First-principles data

## corundum (aluminium oxide), Ni(Al) defect, N↑ − N↓ equivalent to 0 μB at q = +1 and 1 μB at q = 0
HSE06 results
mass-weighted displacement ΔQ between the charge states (+1/0): 1.21 amu^½ Å
largest displacement of an atom between the charge states (+1/0): 0.14 Å

## silicon on the gallium site near the interface of Si3N4 on polar-face GaN, depth 1.5 Å in GaN, interface 2 = N-polar (000-1) GaN meeting Si3N4, 4 N nearest neighbours
HSE06 results
remark: one site in one model; one charge is only metastable; this method missed its lab check; includes rebonding
mass-weighted displacement ΔQ between the charge states (+1/-1): 7.7 amu^½ Å

## substitutional aluminum (Al_Zr) near the interface in an amorphous ZrO2-on-Al2O3 stack, both layers amorphous, 0.7 Å from interface 1 in a-ZrO2, coordinated by 7 O
HSE06 results
remark: one site in one model; includes a wider rearrangement of the stack; involves a charge at which the stack's own anions bond to each other; this method missed its lab check; includes rebonding
mass-weighted displacement ΔQ between the charge states (+1/-1): 15.9 amu^½ Å

## wurtzite beryllia, F(O) defect, N↑ − N↓ equivalent to 0 μB at q = -1 and 1 μB at q = -2
HSE06 results
remark: one charge is never the lowest (negative U)
mass-weighted displacement ΔQ between the charge states (-1/-2): 1.95 amu^½ Å
largest displacement of an atom between the charge states (-1/-2): 0.38 Å

## Si (silicon), Cl(i)-Bi(Si) pair, N↑ − N↓ equivalent to 0 μB at q = +2 and 1 μB at q = +1
DD-r2SCAN results
remark: one charge is never the lowest (negative U); the pair isn't bound at some charges
mass-weighted displacement ΔQ between the charge states (+2/+1): 2.32 amu^½ Å
largest displacement of an atom between the charge states (+2/+1): 0.32 Å

## alpha-quartz SiO2 (P3221), S on O's site next to Sn on Si's site, net spin 0 μB at charge +2 and 1 μB at charge +1, in a metastable form at charge +1
HISS results
remark: it has rearranged away from the named sites; one charge is never the lowest (negative U)
mass-weighted displacement ΔQ between the charge states (+2/+1): 8.74 amu^½ Å
largest displacement of an atom between the charge states (+2/+1): 0.78 Å

## hexagonal lanthanum(III) oxide (P-3m1, #164), Cr(La) defect, spin magnetic moments of 4 and 5 μB in charge states -1 and -2, respectively, metastable in charge state -1
HSE06 results
remark: one charge is never the lowest (negative U); the spin is unsure
mass-weighted displacement ΔQ between the charge states (-1/-2): 3.77 amu^½ Å
largest displacement of an atom between the charge states (-1/-2): 0.37 Å

## Si-site vacancy in the interface region of Al2O3 on a 4H-SiC(0001) substrate, in 4H-SiC, 4.0 Å from C-face Al2O3/4H-SiC(000-1) interface 2, site coordinated by 4 C
HSE06 results
remark: one site in one model; the defect moves or rebonds away from this site; includes a wider rearrangement of the stack; involves a charge that breaks a bond of the interface's own; not converged with the cell's size; this method missed its lab check; includes rebonding
mass-weighted displacement ΔQ between the charge states (+2/-2): 19.7 amu^½ Å

## GaN (gallium(III) nitride), P(N)-Ca(Ga) pair, spin magnetic moments of 0 and 1 μB in charge states +1 and 0, respectively, metastable in charge state 0
DD-r2SCAN results
mass-weighted displacement ΔQ between the charge states (+1/0): 7.41 amu^½ Å
largest displacement of an atom between the charge states (+1/0): 0.68 Å

## baddeleyite-type hafnium dioxide, Nb(Hf)-In(Hf) pair, N↑ − N↓ equivalent to 0 μB at q = 0 and 1 μB at q = -1
DD-r2SCAN results
mass-weighted displacement ΔQ between the charge states (0/-1): 1.34 amu^½ Å
largest displacement of an atom between the charge states (0/-1): 0.11 Å

## V_O defect in the interface region of GeO2 on Ge(110), 5.2 Å from interface 1 in a-GeO2, coordinated by 2 Ge
HSE06 results
remark: one site in one model; one charge is only metastable; this method missed its lab check; includes rebonding
mass-weighted displacement ΔQ between the charge states (+1/0): 16.4 amu^½ Å

## ordered Hf0.5Zr0.5O2 (Pc, #7), H(i)-Vac(O) pair, O site, 2 Hf + 2 Zr neighbours at a mean 2.19 Å, net moment 0 μB at charge -1 and 1 μB at charge -2, metastable form at charge -2
HISS results
mass-weighted displacement ΔQ between the charge states (-1/-2): 2.29 amu^½ Å
largest displacement of an atom between the charge states (-1/-2): 0.23 Å

## beta-Ga2O3 (C2/m), vacancy of Ga next to interstitial H, on the Ga site with 4 O neighbours at a mean 1.84 Å, net spin 1 μB at charge +1 and 2 μB at charge 0, in a metastable form at charge +1
r²SCAN results
remark: may be a broken-symmetry spin state; one charge is never the lowest (negative U); the spin is unsure
mass-weighted displacement ΔQ between the charge states (+1/0): 2.20 amu^½ Å
largest displacement of an atom between the charge states (+1/0): 0.16 Å

## C (carbon) (Fd-3m, #227), N(i) defect, N↑ − N↓ equivalent to 1 μB at q = 0 and 0 μB at q = -1
r²SCAN results
mass-weighted displacement ΔQ between the charge states (0/-1): 0.24 amu^½ Å
largest displacement of an atom between the charge states (0/-1): 0.02 Å

## monoclinic ZrO2 (P21/c), N on O's site, on the O site with 3 Zr neighbours at a mean 2.09 Å, net spin 0 μB at charge +3 and 1 μB at charge +2, in a metastable form at charge +2
HSE06 results
remark: one charge is never the lowest (negative U); the spin is unsure
mass-weighted displacement ΔQ between the charge states (+3/+2): 4.96 amu^½ Å
largest displacement of an atom between the charge states (+3/+2): 0.86 Å

## InGaZnO4 (IGZO) (P2/m, #10), O(i)-Sn(In) pair, cations ordered, In site, first shell of 6 O with mean distance 2.19 Å, m_tot = 1 μB at q = 0 and 0 μB at q = -1
HISS results
remark: one charge is never the lowest (negative U); it has rearranged away from the named sites; the pair isn't bound at some charges
mass-weighted displacement ΔQ between the charge states (0/-1): 8.46 amu^½ Å
largest displacement of an atom between the charge states (0/-1): 1.27 Å

## 4H-silicon carbide (P63mc, #186), O(C)-N(C) pair, hexagonal and quasi-cubic C sites, net spin 1 μB at charge 0 and 0 μB at charge -1, metastable configuration at charge 0
r²SCAN results
remark: one charge is never the lowest (negative U); it has rearranged away from the named sites
mass-weighted displacement ΔQ between the charge states (0/-1): 4.40 amu^½ Å
largest displacement of an atom between the charge states (0/-1): 0.89 Å

## substitutional gallium (Ga_Hf) near the interface in an amorphous HfO2-on-InGa3Zn2O8 stack, both layers amorphous, 1.9 Å from interface 1 in a-HfO2, coordinated by 6 O
HSE06 results
remark: one site in one model; involves a charge at which the stack's own anions bond to each other; not converged with the cell's size; this method missed its lab check; includes rebonding
mass-weighted displacement ΔQ between the charge states (+1/-1): 19.6 amu^½ Å

## ZrSiO4 (zirconium orthosilicate) (I41/amd, #141), Vac(Zr) defect, N↑ − N↓ equivalent to 0 μB at q = -2 and 1 μB at q = -3
HSE06 results
remark: one charge is never the lowest (negative U)
mass-weighted displacement ΔQ between the charge states (-2/-3): 6.01 amu^½ Å
largest displacement of an atom between the charge states (-2/-3): 0.85 Å

## near-interface V_O in a HfO2/SiO2/Si(001) heterostructure, interface 3, second contact of SiO2 with HfO2, 0.4 Å into a-SiO2, Hf/Si coordination 2/1
HSE06 results
remark: one site in one model; one charge is only metastable; this method missed its lab check; includes rebonding
mass-weighted displacement ΔQ between the charge states (+1/0): 12.7 amu^½ Å

## alpha-stannous oxide (P4/nmm, #129), Vac(O) defect, N↑ − N↓ equivalent to 1 μB at q = +1 and 0 μB at q = 0
DD-r2SCAN results
remark: one charge is never the lowest (negative U)
mass-weighted displacement ΔQ between the charge states (+1/0): 3.22 amu^½ Å
largest displacement of an atom between the charge states (+1/0): 0.14 Å

## β-silicon nitride (P63/m, #176), Vac(N)-Hf(Si) pair, N site with 3 Si ligands, mean bond length 1.73 Å, net spin moment 0 μB when the charge is -1 and 1 μB when it is -2, metastable geometry at charge -2
HISS results
mass-weighted displacement ΔQ between the charge states (-1/-2): 1.47 amu^½ Å
largest displacement of an atom between the charge states (-1/-2): 0.09 Å

## GaAs (gallium(III) arsenide), O(As) defect, N↑ − N↓ equivalent to 0 μB at q = +1 and 1 μB at q = 0
DD-r2SCAN results
remark: one charge is never the lowest (negative U)
mass-weighted displacement ΔQ between the charge states (+1/0): 4.44 amu^½ Å
largest displacement of an atom between the charge states (+1/0): 0.49 Å

## c-boron nitride, H(i) defect, N↑ − N↓ equivalent to 0 μB at q = +1 and 1 μB at q = 0
DD-r2SCAN results
mass-weighted displacement ΔQ between the charge states (+1/0): 0.89 amu^½ Å
largest displacement of an atom between the charge states (+1/0): 0.47 Å

## InP (indium(III) phosphide), Rh(In) defect, N↑ − N↓ equivalent to 2 μB at q = 0 and 3 μB at q = -1
DD-r2SCAN results
remark: the spin is unsure
mass-weighted displacement ΔQ between the charge states (0/-1): 2.38 amu^½ Å
largest displacement of an atom between the charge states (0/-1): 0.12 Å

## AlN (aluminum nitride), Au(Al) defect, N↑ − N↓ equivalent to 1 μB at q = -1 and 0 μB at q = -2
HISS results
mass-weighted displacement ΔQ between the charge states (-1/-2): 2.88 amu^½ Å
largest displacement of an atom between the charge states (-1/-2): 0.24 Å

## O_i near the a-HfO2/a-In2O3 interface, 1.1 Å into the amorphous In2O3 from interface 2, bonded to 2 In + 1 O at charge +2, bonded to 1 Hf + 3 In at charge -2
HSE06 results
remark: one site in one model; the glass itself may hold the carrier; includes a wider rearrangement of the stack; the defect moves or rebonds away from this site; not converged with the cell's size; this method missed its lab check; includes rebonding
mass-weighted displacement ΔQ between the charge states (0/-2): 16.9 amu^½ Å

## O vacancy near the interface of SiO2 on Si0.75Ge0.25(110) strained to Si, 2.4 Å from interface 1 in a-SiO2, coordinated by 2 Si
HSE06 results
remark: one site in one model; one charge is only metastable; this method missed its lab check; includes rebonding
mass-weighted displacement ΔQ between the charge states (+1/0): 10.7 amu^½ Å

## Si vacancy near the SiO2/Si(111) interface, d = 1.9 Å into Si from interface 1, 4 bonded Si neighbours
HSE06 results
remark: one site in one model; a nearby site is lower; a lower state of another sort isn't counted; the carrier is trapped on other atoms nearby; this method missed its lab check; includes rebonding
mass-weighted displacement ΔQ between the charge states (0/-2): 11.3 amu^½ Å

## interstitial H near the interface of SiO2 on the polar faces of Al0.25Ga0.75N, 1.0 Å into the amorphous SiO2 from interface 1, the metal face, (0001), of Al0.25Ga0.75N against SiO2, bonded to 1 O at charge +1, bonded to 1 Ga at charge -1
HSE06 results
remark: one site in one model; this method missed its lab check; includes rebonding
mass-weighted displacement ΔQ between the charge states (+1/-1): 11.4 amu^½ Å

## interstitially incorporated O close to where an amorphous HfO2 film meets a single layer of MoS2, 0.1 Å into the monolayer MoS2 from interface 2, bonded to 3 Hf at charge +2, bonded to 3 Hf at charge -2
HSE06+D3(BJ) results
remark: one site in one model; a metastable level; includes a wider rearrangement of the stack; the defect moves or rebonds away from this site; this method missed its lab check; includes rebonding
mass-weighted displacement ΔQ between the charge states (+2/+1): 6.9 amu^½ Å

## vacancy on the Ga site near the interface of Al2O3 and As-terminated In0.5Ga0.5As (001), at 8.3 Å into In0.5Ga0.5As off interface 1, the As-terminated In0.5Ga0.5As (001) upper face bordering Al2O3, with bonds to 4 As
HSE06 results
remark: one site in one model; one charge is only metastable; the defect moves or rebonds away from this site; not converged with the cell's size; a broken-symmetry spin state; this method missed its lab check; includes rebonding
mass-weighted displacement ΔQ between the charge states (0/-1): 21.5 amu^½ Å